First-principles data

HSE06 on r2SCAN+rVV10 geometries gives GaN (wurtzite), Mg content 16.7% and Ta content 8.33% of cation sites (no applied stress, one quasirandom Ga36Mg8Ta4N48 supercell, single-domain homogeneous reversal by way of the h-BN-type structure) a calculated Eg (at the transition state) of 2.33 eV.
PBEsol ΔSCF on HSE06 geometries gives an added F atom (bonded to 1 Al at 1.82 Å and 1 Ga at 1.91 Å with an angle of 137°; 0.8 Å into the amorphous Al2O3 from the interface at the Ga face (0001) of GaN) at an O vacancy with added 2 F (charge 0; 0.7 Å into the amorphous Al2O3 from the interface at the Ga face (0001) of GaN) in a stack of (0001) GaN capped with Al2O3 (remark: atoms' shifts narrowly missed their lab check; one small model of the interface; the glass has partly ordered) a F 1s core-level energy below the GaN valence band maximum, with one-point calibration to experiment of 684.36 eV.
r2SCAN+rVV10 predicts that Dy-doped wurtzite GaN with Dy on 4.17% of cation sites (zero pressure, single Ga46Dy2N48 SQS realization, lowest switching path found with all atoms free to move independently, 48 f.u.) (remark: not checked against measurements) has a transition-state energy for polarization switching, relative to the initial polar state of 112.5 meV per formula unit.
DD-PBE0 on HSE06 geometries predicts that the V_{Si}–Ti_{Hf} pair in hafnon (HfSiO4) (charge -1, spin 1/2, about C2v symmetry, nucleus: Ti with 6 O at 1.75 to 2.37 Å, part of the defect, 3.43 Å from the atom with the most spin) (remark: not checked against measurements) has a ⁴⁷Ti QCC of -21.6 MHz.
one-shot HSE06 on r2SCAN+rVV10 orbitals and geometries gives a free-standing (11-20) film of 6 cation layers cut from α (corundum, R-3c) Al2O3 (indexed on a 4.8 × 4.8 × 13.0 Å cell, with 1 × (O replaced by 2 Cl) on each face per 36 Å² cell) (remark: not checked against measurements; the k-mesh can miss a band edge) an Eea relative to the bulk conduction-band edge (mean of both sides) of 1.02 eV.
detailed balance with unit sticking on r2SCAN+rVV10//rev-vdW-DF2 predicts that P(CH3)3 on the Al/Cu-terminated (101) facet of the θ phase of CuAl2 (remark: the same calculation in rev-vdW-DF2 missed its lab check on binding energies) has a log10(k_des/s⁻¹) at 200 °C of 1.7, a log10(k_des/s⁻¹) at 300 °C of 4.2 and a log10(k_des/s⁻¹) at 400 °C of 6.0.
harmonic transition-state theory on optB88-vdW//rev-vdW-DF2 predicts that the reaction SiH3CH3* → CH3* + SiH3* on Ni-terminated δ-Ni2Si(100) (axes b < a < c) precovered with 5.7 CO per nm² (lateral cell area: 1.05 nm²) (remark: the same calculation in rev-vdW-DF2 missed its lab check on clean surfaces' barriers; the layer rearranges into a higher form than its reference, and a lower one may exist; only an estimate, as no saddle converged) has a decadic logarithm of the forward rate coefficient in s⁻¹ at 200 °C of -8.0, a decadic logarithm of the forward rate coefficient in s⁻¹ at 300 °C of -4.5, a decadic logarithm of the forward rate coefficient in s⁻¹ at 400 °C of -2.0, a log10 of the reverse reaction rate per site in s⁻¹ at unit coverages and 300 °C of -0.7 and a log10 of the probability of reaction per impinging gas molecule at 300 °C, provided the layer does not block it of -9.8.
LC-ωPBE-D3(BJ)/SMD//B3LYP-D4 predicts that aq. H2O2 oxidation of Al(OH)2(H2O)-AsH2 (Al-As bond, AlAs cluster model) (multistep oxidation in 1 M etchant with 3 extra explicit solvent waters) (remark: this method missed its lab check; includes the metal's uptake of water; the metal may hold too few waters) has a Gibbs free energy change from the separated reactants to the product complex at 25 °C of -390.4 kJ/mol.
rev-vdW-DF2 predicts that the Ir(CH2CHCH2)2 + O → Ir(CH2CHCH2)(CH2CHCH) + OH reaction with all species adsorbed on Ir(100) (remark: this method missed its lab check) has a transition-state energy relative to the separately adsorbed reactants of 0.79 eV.
finite-field PBEsol gives those unreacted Si-H bonds that were held in place (1 per cell) around the step Si-H* + Hf(NMe2)4 → Si-Hf(NMe2)3* + HNMe2 on hydrogen-terminated Si0.5Ge0.5(100) (2×1 reconstruction, one hydrogen atom at each end of every dimer) (A_cell = 1.2 nm²) (remark: not checked against measurements; one random arrangement of the alloy; the product may have lower forms; each bond is taken as a local mode) a total IR absorption intensity of these bonds' stretches in the step's product state (E-field along the surface normal) of 8 km/mol.
r2SCAN+rVV10 predicts that a top Zr atom (originally bonded to 6 F; already out on the surface, 6.4 Å from its lattice site) carrying 2 Me2amd (the surface has 2 F fewer; Me2amd = N,N'-dimethylacetamidinate) on fluorinated (-111) facet of m-ZrO2 carrying 18.0 F per square nanometre (reconstructed surface, 1.33 nm² cell) (remark: includes a rearrangement of the surface; the surface has many rebuilt forms, and lower ones may exist; the surface is metastable, as it has a lower form) has a Bader charge on Zr of 2.65 e, a net Bader charge of all ligands of -0.93 e, an outward atomic displacement of Zr of -0.11 angstrom, a minimum Zr-surface bond length of 2.12 angstrom and a number of unbroken bonds between the Zr atom and the surface of 3.
r2SCAN+rVV10 gives the ligand transfer F* + AlCl(CH3)2 → Cl* + AlF(CH3)2, which hands Cl to a top In atom (originally bonded to 6 F; already with 1 Cl in place of as many F) on InF3(01-12) surface (A = 1.17 nm² per surface cell) (remark: other bonds change too) a new Cl–In bond length in the product of 2.46 angstrom.